compound, case, method, remark, solute segregation energy to the lowest-energy site from a substitutional site in bulk Si (negative if bound) [eV]
As substituting for Si at the Σ19 (331)[1-10] symmetric tilt grain boundary in diamond-cubic Si, "q = +1, areal solute density of 1 per 0.97 nm²", GGA-PBEsol, not checked against measurements; no finite-size charge correction, -0.14